Computed values

Within r²SCAN, orthorhombic Al4 Ga1 N1 P4 in Imm2 (+2% strain along the [001] axis, no transverse cell relaxation) is found to have an average nearest-neighbour interatomic distance of 2.199 Å, a smallest first-neighbour distance of gallium of 2.193 Å and a d_max from Ga to its first coordination shell of 2.376 Å.

Within r²SCAN, tetragonal O3 W1 in P-421m (+4.5% shear, axes [110] and [001]) is found to have an average nearest-neighbour interatomic distance of 1.798 Å, a smallest first-neighbour distance of oxygen of 1.774 Å and a d_max from O to its first coordination shell of 2.017 Å.

Within r²SCAN, cubic Co5 Ti1 in F-43m (fixed HfCo5 cell) (remark: doubtful) is found to have an average nearest-neighbour interatomic distance of 2.501 Å and an average Ti-site bond length (16 nearest neighbors) of 2.805 Å.

Within GGA-PBEsol, tetragonal O4 U1 Y1 in P4/mmm (+2.4% biaxial (001) strain at constant perpendicular cell length) is found to have an average nearest-neighbour interatomic distance of 2.304 Å, a smallest first-neighbour distance of yttrium of 2.364 Å and a d_max from Y to its first coordination shell of 2.364 Å.

Within GGA-PBEsol, monoclinic Ag2 Cu2 Ni3 in C2/m (fixed Pd3Ag2Cu2 cell) is found to have an average nearest-neighbour interatomic distance of 2.561 Å and an average Ni-site bond length (12 nearest neighbors) of 2.722 Å.

cubic Br6 Cs3 In1 in Fm-3m (fixed Cs3BiBr6 cell) was studied in r²SCAN, where its average nearest-neighbour interatomic distance equals 3.131 Å and its average In-site bond length (6 nearest neighbors) equals 2.710 Å.

rhombohedral O1 Zr3 in R-3c (+3% biaxial (11-20) strain at constant perpendicular cell length) was studied in r²SCAN, where its average nearest-neighbour interatomic distance equals 2.301 Å, its smallest first-neighbour distance of zirconium equals 2.289 Å and its d_max from Zr to its first coordination shell equals 2.339 Å.

Within HSE, orthorhombic Bi1 O2 Se1 Y1 in Cmcm (+2.4% biaxial (100) strain at constant perpendicular cell length) is found to have an average nearest-neighbour interatomic distance of 2.480 Å, a smallest first-neighbour distance of oxygen of 2.265 Å and a d_max from O to its first coordination shell of 2.291 Å.

Within HSE06+D3, monoclinic CHN5O3 in Cc (-2.4% strain along the [001] axis, no transverse cell relaxation) is found to have an average nearest-neighbour interatomic distance of 1.221 Å, a smallest first-neighbour distance of oxygen of 1.015 Å and a d_max from O to its first coordination shell of 1.218 Å.

monoclinic In2 Ni3 Te2 in C2/m (fixed Ni3Bi2Te2 cell) was studied in r²SCAN, where its average nearest-neighbour interatomic distance equals 2.579 Å and its average In-site bond length (5 nearest neighbors) equals 2.747 Å.

Within HSE, rhombohedral Cd1 F6 Ni1 in R-3 (+2% strain along the [0001] axis, no transverse cell relaxation) is found to have an average nearest-neighbour interatomic distance of 1.834 Å, a smallest first-neighbour distance of fluorine of 1.774 Å and a d_max from F to its first coordination shell of 1.774 Å.

Within r²SCAN, MgSb2O6 in P-421m (on the lattice of MgBi2O6) is found to have an average nearest-neighbour interatomic distance of 1.989 Å and an average Sb-site bond length (6 nearest neighbors) of 2.068 Å.

orthorhombic Al2 B2 Bi1 In1 Sb4 in Imm2 (+1.5% shear, axes [001] and [100]) was studied in r²SCAN, where its average nearest-neighbour interatomic distance equals 2.466 Å, its smallest first-neighbour distance of bismuth equals 2.699 Å and its d_max from Bi to its first coordination shell equals 2.827 Å.

Within r²SCAN, orthorhombic Mo5 Pd1 Ta1 Ti1 in Immm (fixed TaTiNb5Pd cell) is found to have an average nearest-neighbour interatomic distance of 2.824 Å and an average Mo-site bond length (8 nearest neighbors) of 2.824 Å.

monoclinic S5 Se1 W2 Zr1 in Cm (fixed ZrHf2SeS5 cell) was studied in r²SCAN+rVV10, where its average nearest-neighbour interatomic distance equals 2.438 Å and its average W-site bond length (6 nearest neighbors) equals 2.505 Å.

cubic Ga1 Ni1 Rh1 Zn1 in F-43m (+3.6% biaxial (110) strain at constant perpendicular cell length) was studied in r²SCAN, where its average nearest-neighbour interatomic distance equals 2.565 Å, its smallest first-neighbour distance of zinc equals 2.571 Å and its d_max from Zn to its first coordination shell equals 2.634 Å.

monoclinic Ca2 N2 Ni1 in C2/m (+1% strain along the [010] axis, no transverse cell relaxation) was studied in r²SCAN, where its average nearest-neighbour interatomic distance equals 2.043 Å, its smallest first-neighbour distance of nickel equals 1.820 Å and its d_max from Ni to its first coordination shell equals 1.900 Å.

trigonal Al2 As1 Ga1 N2 in P3m1 (+1.5% biaxial (10-10) strain at constant perpendicular cell length) was studied in r²SCAN, where its average nearest-neighbour interatomic distance equals 2.024 Å, its smallest first-neighbour distance of nitrogen equals 1.912 Å and its d_max from N to its first coordination shell equals 2.023 Å.

Within r²SCAN, tetragonal Co1 La1 Pt1 Si2 in P4/nmm (fixed LaIrPtSi2 cell) is found to have an average nearest-neighbour interatomic distance of 2.571 Å and an average Co-site bond length (4 nearest neighbors) of 2.365 Å.

Within r²SCAN+D3(BJ), tetragonal Mg1 O4 Sn3 in I4mm (+1.2% shear, axes [110] and [001]) is found to have an average nearest-neighbour interatomic distance of 2.120 Å, a smallest first-neighbour distance of tin of 2.180 Å and a d_max from Sn to its first coordination shell of 2.274 Å.

Fe2PtNi5 in Cmmm (+1.5% biaxial strain in the (001) plane, other dimensions held) was studied in GGA-PBEsol, where its average nearest-neighbour interatomic distance equals 2.496 Å, its smallest first-neighbour distance of nickel equals 2.464 Å and its d_max from Ni to its first coordination shell equals 2.661 Å.

Within r²SCAN, trigonal Co1 Hf3 Ni2 Si3 in P3m1 (+4.5% strain along the [0001] axis, no transverse cell relaxation) is found to have an average nearest-neighbour interatomic distance of 2.462 Å, a smallest first-neighbour distance of nickel of 2.399 Å and a d_max from Ni to its first coordination shell of 3.335 Å.

tetragonal As1 Fe1 Pd1 Pt4 in P4/mmm (fixed FePt4PdP cell) was studied in GGA-PBEsol, where its average nearest-neighbour interatomic distance equals 2.536 Å and its average As-site bond length (8 nearest neighbors) equals 2.478 Å.

Within r²SCAN, rhombohedral Ag3 Ca4 Ge1 in R-3m (+1.6% strain along the [11-20] axis, no transverse cell relaxation) is found to have an average nearest-neighbour interatomic distance of 3.127 Å, a smallest first-neighbour distance of germanium of 3.127 Å and a d_max from Ge to its first coordination shell of 3.176 Å.